DFT results

We ran r2SCAN+rVV10 on a surface Zr atom (bonded to 6 O, and to O of the adsorbate; 1.7 Å below the adsorbate-free surface's top heavy atom) beside intact adsorbed BuOH on hydroxylated monoclinic ZrO2(-111) surface (4.5 bridging OH/nm²) (θ = 0.75 nm⁻²) (remark: a bond of the surface opens) and found that its length of the shortest zirconium–oxygen bond is 2.07 Å, its longest Zr–O bond is 2.24 Å and its length of the Zr-O bond to the adsorbed species is 2.23 Å.